r2SCAN gives hydrogen interstitial (H_i) in amorphous In-Sn oxide with In:Sn = 9:1 (Fermi energy at E_C, chemical potential set by ½H2) (remark: a learned potential made the glass; not checked against measurements; some of its traps are shallow in r2SCAN, and may ionise in a larger cell) a standard deviation over sites of the formation energy (charge -1) of 0.51 eV.
BEEF-vdW on rev-vdW-DF2 geometries gives an ordered monolayer of the carboxylic acid C5H10O2 (R-COOH → RCOO* + ½ H2, R = butyl) on (110) face of bare niobium (areal density 4.34 nm⁻², 1-molecule supercell) (remark: not checked against measurements; a carboxylate has bent over, and binds through its carbon too) a reaction energy per molecule (from the uncoated surface and the gas, negative if favourable) of -2.81 eV.
rev-vdW-DF2 gives Al(hfac)Cl2 adsorbed on Al/Cu-terminated η2-CuAl(001) (axes b < c < a) (hfac: hexafluoroacetylacetonate) (remark: this method missed its lab check) an adsorption energy (negative if bound) of -3.14 eV and a formation energy (against Al(s), HCl(g), H2O(g), CH4(g), HF(g) and H2(g)) of 2.65 eV.
optB88-vdW//rev-vdW-DF2 predicts that SiH2I adsorbed on the CH3O-precovered Si-terminated NbSi2(10-12) surface (7.8 CH3O/nm²) (cell cross-section 1.53 nm^2) (remark: the same calculation in rev-vdW-DF2 missed its lab check on clean surfaces; the surface itself rearranges; the layer rearranges into a higher form than its reference, and a lower one may exist; an adsorbed state may be short-lived; a bond is so stretched that an adsorbate may be little more than its pieces; the clean surface was searched harder than the layer) has a change in adsorption energy from the clean surface (positive if weaker) of 1.75 eV.
r2SCAN+rVV10//rev-vdW-DF2 gives the reaction H2* → 2 H* on Cl-precovered (5.6 nm⁻²), Al-terminated RuAl(100) (cell cross-section 1.07 nm^2) (remark: the same calculation in rev-vdW-DF2 missed its lab check on clean surfaces' barriers; the search may have missed a lower arrangement of the layer) an activation barrier from the adsorbed reactant of 1.06 eV, a reverse activation barrier from the separately adsorbed products of 1.78 eV, an energy of the transition state relative to the gas-phase reactant of 0.79 eV and an energy of the transition state less that on the clean surface, both relative to the gas of -0.01 eV.
B3LYP-D4/C-PCM gives TS3 (Si–N bond cleavage, Si nitride model cluster Si(NH2)2(OH)-NHSiH3, aqueous OH⁻ etchant) (6 further explicit waters, etchant at 1 mol/L, associative path; at this point: H transfer) a Si-N distance (bond to the leaving group) of 1.770 Å and a magnitude of the imaginary frequency of 802 cm-1.
PBEsol ΔSCF on r2SCAN+rVV10 geometries gives a C atom (bonded to 2 H, N and C; C-N 1.46 Å, C-C 1.53 Å; one of 3 alike) of intact adsorbed Hf(NEtMe)4 on beta-Si3N4 (0001) (clean surface) (at a coverage of 0.67/nm²) (remark: its lab check passed, but had no case like this; the surface is metastable, as it has a lower form; partly dissociated, with a bond stretched by over 18%) a core-level C 1s binding energy (from the vacuum level of the adsorbate-free surface, calibrated to one measured line) of 291.29 eV.
r2SCAN+rVV10 gives the band of the Si-H stretch of SiH2 bonded to C and Si (2 modes per cell) at the reacting site after the step SiH3CH3(g) → SiH2CH3* + H* (at the two atoms of one dimer (bare Si and bare Si)) on 2×1 reconstruction of clean Si0.5Ge0.5(001) (supercell cross-section 2.5 nm²) (remark: the product may have lower forms) a harmonic wavenumber of the band's lowest mode of 2175 cm-1, a harmonic wavenumber of the band's highest mode of 2193 cm-1, a harmonic wavenumber (as seen by a field normal to the surface) of 2193 cm-1 and a harmonic wavenumber (as seen by a field parallel to the surface) of 2181 cm-1.
r2SCAN-D4/SMD//B3LYP-D4 with no outer waters gives the aqueous equilibrium [Ru(C6H4O2)2(H2O)2]⁻ + C6H4O2²⁻ ⇌ [Ru(C6H4O2)3]³⁻ + 2 H2O (ligand, in any protonation state: catecholate) (remark: the same calculation in ωB97M-V/SMD missed its lab check; the method's mean absolute error on like measurements is 10.1 log units) a log10 of the binding constant at 25 °C of 19.7.
rev-vdW-DF2//r2SCAN+rVV10 gives the reaction O-H* + ZrCl4 → O-ZrCl3* + HCl (first ligand exchange) on hydroxylated m-HfO2(-111) (2.3 terminal OH nm⁻², 2.3 bridging OH nm⁻²) (periodic surface cell, 1.31 nm²) (remark: not checked against measurements; other bonds change too) an adsorption energy before reaction (negative if bound) of -2.49 eV.
PBEsol on HSE06 geometries predicts that interstitial H (charge -1; 2.9 Å into the amorphous HfO2 from the interface; nearest its centre are H at 0.0 Å, Hf at 1.9 Å and Hf at 2.1 Å) in a stack of amorphous SiO2 with an amorphous HfO2 overlayer (remark: atoms' shifts narrowly missed their lab check; one small model of the interface; includes a wider rearrangement of the stack) has an initial-state O 1s binding-energy shift caused by the defect (one atom 2.4 Å from the defect's centre, the lower in value of 2 sorts there) of -0.26 eV, an initial-state O 1s binding-energy shift caused by the defect (one atom 2.4 Å from the defect's centre, the higher in value of 2 sorts there) of 0.43 eV, an initial-state O 1s binding-energy shift caused by the defect (one atom 2.6 Å from the defect's centre) of 0.04 eV, an initial-state O 1s binding-energy shift caused by the defect (one atom 2.9 Å from the defect's centre) of 0.00 eV, an initial-state O 1s binding-energy shift caused by the defect (one atom 3.3 Å from the defect's centre) of -0.23 eV and an initial-state Hf 4f binding-energy shift caused by the defect (one atom 3.3 Å from the defect's centre) of -0.45 eV.
ωB97X-D3(BJ) predicts that the reactant complex of the gas-phase protolysis MnCp2 + CH3C(O)OH → Mn(CH3C(O)O)Cp + CpH (sextet) (remark: a ground state's spin is unsure) has an entropy at 298 K and 1 bar relative to the separated reactants of -150.1 J/(mol K).
rev-vdW-DF2//r2SCAN+rVV10 gives the removal of one surface atom as ZrBr4(g) on initially clean monoclinic ZrO2(-111) with 5.3 HBr per nm² adsorbed (1.33 nm^2 surface supercell) (remark: not checked against measurements; a rebuilt layer, which a real surface needn't reach; an upper bound) a removal energy (at the easiest site found, with any ligands taken from the surface) of 5.46 eV.
r2SCAN ΔSCF gives a Ga atom (neighbours O at 1.83, 1.91, 1.93, 1.96 and 2.16 Å; nearest metal In at 3.13 Å; 2.69 Å from the defect) at interstitial H (charge +1; as a hydroxyl; nearest metals In at 2.6 Å, Ga at 2.6 Å, Ga at 2.7 Å, In at 2.9 Å and In at 2.9 Å) in amorphous In-Ga-O with In:Ga = 3:1 (remark: not checked against measurements; a learned potential made the glass; without the cell's charged background, about 0.2 eV higher per unit of positive charge) a core-level Ga 2p binding-energy shift (relative to its element's mean in the defect-free film) of 0.12 eV.
r2SCAN gives a substitutional In impurity at the Pd site (In_{Pd}) in hexagonal palladium silicide in P-62m (most favorable crystallographically distinct site) a Bader charge of In of 0.79 e, a magnetic moment of In of 0 μB, a relaxation volume of 7.2 Å³, a shortest In-Pd distance of 2.73 Å and a shortest In-Si distance of 2.80 Å.
RPBE//rev-vdW-DF2 gives the reaction Mo(CH2CHCH2)4* → Mo(CH2CHCH2)3* + CH2CHCH2* on Mo(110) precovered with 11.4 H per nm² (1.75 nm² cell) an energy of the transition state less that on the clean surface, both relative to the gas of 1.49 eV.